Crystal, System, Theory, Remark, Lower bound on log10(r_uptake on Ru(0001) / r_uptake on InGaZnO4) at 150 °C, Lower bound on log10(r_uptake on Ru(0001) / r_uptake on InGaZnO4) at 250 °C, Lower bound on log10(r_uptake on Ru(0001) / r_uptake on InGaZnO4) at 350 °C, "Upper bound for the uptake rate on Ru(0001) relative to that on InGaZnO4, as log10, at 150 °C", "Upper bound for the uptake rate on Ru(0001) relative to that on InGaZnO4, as log10, at 250 °C", "Upper bound for the uptake rate on Ru(0001) relative to that on InGaZnO4, as log10, at 350 °C"
clean ruthenium (0001) versus OH-terminated amorphous InGaZnO4 (6.9 OH/nm²), "initial uptake of tricarbonyl(trimethylenemethane)ruthenium after the inhibitor (dimethylamino)trimethylsilane (100 Pa; a layer with a one-molecule gap in each cell wherever it stays), gas-phase precursor at a pressure of 10 Pa", transition-state theory on r²SCAN+rVV10 (no better than guessing on published processes), "this method missed its lab check on sticking probabilities; first steps on ideal surfaces, not a film's selectivity; one patch of a glass that a learned potential made; the limits are for a further step that takes 1 s or no time; the slab has a lower form; this approach missed its lab check on selectivity; uptake on InGaZnO4 is rough; uptake on Ru(0001) may be too high", 20.6, 17.6, 15.5, 27.2, 22.8, 19.9